DFT results

Crystal  Symmetry  Case  Functional  Result
Rb2PdPtO4  C2  Amm2 atomic arrangement  WC  density of states within about 0.4 eV of the Fermi level 0.698 states/eV per atom
Mg3Zn3S5Se  P1  -  HSEsol  calculated band gap 3.61 eV
Cu2In3Si2  C2/m  -  PET-MAD-S 1.6 (machine-learned potential)  lowest optical phonon at the zone centre (negative if imaginary) -39.00 cm⁻¹
SnSeO5  C2/c  at 6 gigapascals  DFT-r2SCAN  lattice constant a 6.742 Å; lattice constant b 8.450 Å; lattice constant c 7.013 Å; density 5.008 g/cm³; mean distance to the nearest neighbour 1.725 Å; shortest distance from Sn to its first shell of neighbours 1.920 Å